## CdGaSbSe (space group #160), -3% (0001) biaxial strain, out-of-plane dimension fixed
MS-PBEl results
energy relative to the unstrained cell: 19.15 meV/atom
mean in-plane stress, positive in tension: -3.662 GPa

## SnSSe (space group #109), +1.5% uniaxial strain parallel to [110]
PET-MAD-S 1.6 (machine-learned potential) results
energy relative to the unstrained cell: 0.713 meV/atom
uniaxial stress, positive in tension: 0.635 GPa

## K2Ba2BiSb (space group #115), -1.5% biaxial strain parallel to (100)
CHGNet 0.3.0+D3(BJ) (machine-learned potential) results
energy relative to the unstrained cell: 0.813 meV/atom
mean in-plane stress, positive in tension: -0.221 GPa

## elemental sulfur (space group #20), +1.5% (001) biaxial strain, out-of-plane dimension fixed
r²SCAN+D3(BJ) results
energy relative to the unstrained cell: 0.506 meV/atom
mean in-plane stress, positive in tension: 0.352 GPa

## AlBP2 (space group #115), -1% uniaxial strain parallel to [110]
r²SCAN+D3(BJ) results
energy relative to the unstrained cell: 0.712 meV/atom
uniaxial stress, positive in tension: -1.403 GPa

## chalcopyrite BeGeN2, +1.6% biaxial strain parallel to (001)
DFT-r2SCAN results
energy relative to the unstrained cell: 4.882 meV/atom
mean in-plane stress, positive in tension: 5.455 GPa

## sinoite (disilicon dinitride oxide), -1.6% biaxial strain parallel to (100)
PET-MAD-S 1.6 (machine-learned potential) results
energy relative to the unstrained cell: 5.310 meV/atom
mean in-plane stress, positive in tension: -4.412 GPa

## In6P4SbAs (space group #8), -3% biaxial strain parallel to (010)
DFT-PBEsol results
energy relative to the unstrained cell: 17.63 meV/atom
mean in-plane stress, positive in tension: -3.470 GPa

## stannous sulfide (space group #62), -1.2% uniaxial strain parallel to [001]
CHGNet 0.3.0 (machine-learned potential) results
remark: doubtful: it relaxed to a cell whose proportions differ from the given one's by over 8%
energy relative to the unstrained cell: 0.120 meV/atom
uniaxial stress, positive in tension: -0.118 GPa

## Mg2Zn2S3Se (space group #6), -0.8% uniaxial strain parallel to [010]
PET-MAD-S 1.6 (machine-learned potential) results
energy relative to the unstrained cell: 0.313 meV/atom
uniaxial stress, positive in tension: -0.575 GPa

## hexagonal dilithium peroxide (space group #194), -1% biaxial strain parallel to (11-20)
DFT-PBEsol results
energy relative to the unstrained cell: 0.893 meV/atom
mean in-plane stress, positive in tension: -1.828 GPa

## strontium dioxide (space group #63), +2% biaxial strain parallel to (001)
DFT-r2SCAN results
energy relative to the unstrained cell: 5.436 meV/atom
mean in-plane stress, positive in tension: 2.355 GPa

## B2 MnPd, sheared by +3.6% between the [110] and [001] axes
MACE-MPA-0 (machine-learned potential) results
remark: not the ground state
energy relative to the unstrained cell: 5.488 meV/atom
shear stress: 3.217 GPa

## Ge2Si (space group #156), -0.75% biaxial strain parallel to (0001)
DFT-PBEsol results
energy relative to the unstrained cell: 1.453 meV/atom
mean in-plane stress, positive in tension: -1.436 GPa

## skippenite (Bi2Se2Te) (space group #166), +1.5% (0001) biaxial strain, out-of-plane dimension fixed
GFN1-xTB (tight binding) results
energy relative to the unstrained cell: 3.537 meV/atom
mean in-plane stress, positive in tension: 1.308 GPa

## Ta2PtPd (space group #65), +1% biaxial strain parallel to (001)
BEEF-vdW results
remark: doubtful
energy relative to the unstrained cell: 4.406 meV/atom